Calculated properties

RuFe3Nb2 (P63/mmc)
functional: r2SCAN meta-GGA
field gradient Vzz (Ru): 0.40 ×10²¹ V/m²
field gradient's asymmetry (Ru): 0.00
quadrupole coupling size (Ru): 4.43 MHz
highest NQR line (Ru): 1.33 MHz

Ti2Ni3Rh3 (Pmmm)
functional: r2SCAN meta-GGA
field gradient Vzz (Ti): 0.58 ×10²¹ V/m²
field gradient's asymmetry (Ti): 0.66
quadrupole coupling size (Ti): 3.45 MHz
highest NQR line (Ti): 0.706 MHz

In2AgCa6 (P42/mnm)
functional: r2SCAN meta-GGA
field gradient Vzz (Ag): -2.60 ×10²¹ V/m²
field gradient's asymmetry (Ag): 0.14
field gradient Vzz (In): -6.39 ×10²¹ V/m²
field gradient's asymmetry (In): 0.49
quadrupole coupling size (In): 119 MHz
highest NQR line (In): 19.5 MHz

Ba2MnPuSe5 (Cmc21)
functional: r2SCAN+rVV10
field gradient Vzz (Mn): 4.14 ×10²¹ V/m²
field gradient's asymmetry (Mn): 0.48
quadrupole coupling size (Mn): 33.0 MHz
highest NQR line (Mn): 9.51 MHz

Ga3InZn3 (P63/mmc)
functional: r2SCAN meta-GGA
field gradient Vzz (Zn): -1.34 ×10²¹ V/m²
field gradient's asymmetry (Zn): 0.37
quadrupole coupling size (Zn): 3.94 MHz
highest NQR line (Zn): 1.15 MHz
field gradient Vzz (In): -4.66 ×10²¹ V/m²
field gradient's asymmetry (In): 0.00

Cs3NaAg2F9 (P-3m1)
functional: r2SCAN meta-GGA
field gradient Vzz (Na): -0.53 ×10²¹ V/m²
field gradient's asymmetry (Na): 0.32
quadrupole coupling size (Na): 1.33 MHz
highest NQR line (Na): 0.675 MHz
field gradient Vzz (Ag): -11.1 ×10²¹ V/m²
field gradient's asymmetry (Ag): 0.07

LaScZn2Ga2 (P-3m1)
functional: r2SCAN meta-GGA
field gradient Vzz (Ga): 4.05 ×10²¹ V/m²
field gradient's asymmetry (Ga): 0.00
quadrupole coupling size (Ga): 16.7 MHz
highest NQR line (Ga): 8.37 MHz

Co2MgBaF8 (P-1)
functional: r2SCAN+U
field gradient Vzz (Ba): 18.4 ×10²¹ V/m²
field gradient's asymmetry (Ba): 0.74
quadrupole coupling size (Ba): 105 MHz
highest NQR line (Ba): 57.3 MHz
field gradient Vzz (Mg): 1.13 ×10²¹ V/m²
field gradient's asymmetry (Mg): 0.92

Sc2Rh2Ga3 (C2/m)
functional: r2SCAN meta-GGA
field gradient Vzz (Sc): -2.84 ×10²¹ V/m²
field gradient's asymmetry (Sc): 0.32
quadrupole coupling size (Sc): 15.1 MHz
highest NQR line (Sc): 3.20 MHz
field gradient Vzz (Rh): 7.83 ×10²¹ V/m²
field gradient's asymmetry (Rh): 0.51

Ba4As3 (I-43d)
functional: r2SCAN+rVV10
field gradient Vzz (Ba): -6.66 ×10²¹ V/m²
field gradient's asymmetry (Ba): 0.00
quadrupole coupling size (Ba): 38.0 MHz
highest NQR line (Ba): 19.0 MHz
field gradient Vzz (As): 1.53 ×10²¹ V/m²
field gradient's asymmetry (As): 0.00

CoCu2GeSe4 (Pmn21)
functional: r2SCAN meta-GGA
field gradient Vzz (Cu): -1.69 ×10²¹ V/m²
field gradient's asymmetry (Cu): 0.42
quadrupole coupling size (Cu): 8.99 MHz
highest NQR line (Cu): 4.62 MHz
field gradient Vzz (Co): 1.94 ×10²¹ V/m²
field gradient's asymmetry (Co): 0.32

Li2Fr2P2S6 (C2/m)
functional: r2SCAN+rVV10
field gradient Vzz (P): 0.95 ×10²¹ V/m²
field gradient's asymmetry (P): 0.27

FeYSi2 (P21/m)
functional: r2SCAN meta-GGA
field gradient Vzz (Y): 2.55 ×10²¹ V/m²
field gradient's asymmetry (Y): 0.40
field gradient Vzz (Fe): 3.71 ×10²¹ V/m²
field gradient's asymmetry (Fe): 0.86

RhNi2FeN (P4/mmm)
functional: r2SCAN meta-GGA
field gradient Vzz (Rh): 0.21 ×10²¹ V/m²
field gradient's asymmetry (Rh): 0.00
field gradient Vzz (N): -0.44 ×10²¹ V/m²
field gradient's asymmetry (N): 0.00
quadrupole coupling size (N): 0.219 MHz
highest NQR line (N): 0.164 MHz

LaSb3O9 (Cmcm)
functional: r2SCAN meta-GGA
field gradient Vzz (La): -32.9 ×10²¹ V/m²
field gradient's asymmetry (La): 0.79
quadrupole coupling size (La): 164 MHz
highest NQR line (La): 32.8 MHz

Ir3TiCa2 (P63/mmc)
functional: r2SCAN meta-GGA
field gradient Vzz (Ca): 2.07 ×10²¹ V/m²
field gradient's asymmetry (Ca): 0.00
quadrupole coupling size (Ca): 2.04 MHz
highest NQR line (Ca): 0.438 MHz
field gradient Vzz (Ti): -7.37 ×10²¹ V/m²
field gradient's asymmetry (Ti): 0.00